Calculated properties

[r2SCAN+rVV10] a-SiO2 slab with 4.1 surface OH per nm², reaction O-H* + RuCp2 → O-Ru(C5H5)* + CpH (RuCp2 = bis(cyclopentadienyl)ruthenium) at a full inhibitor layer of bis(dimethylamino)dimethylsilane (bound by SiMe2(NMe2)2 + H* → SiC4H12N* + C2H7N; 2.1 per nm²), less one molecule per cell,, 1.45 nm² supercell (remark: not checked against measurements; one patch of a glass that a learned potential made; the reference layer relaxed to a lower form; the slab has a lower form): TS energy relative to separated reactants = 1.63 eV, E_TS − E_IS, with the adsorbed state as initial state (IS) = 2.32 eV, TS energy on the inhibited surface relative to that on the uninhibited surface, each at its best site = 1.05 eV, energy of the adsorbed products relative to the separated reactants = 0.81 eV, net reaction energy with reactants and products at infinite separation = 2.06 eV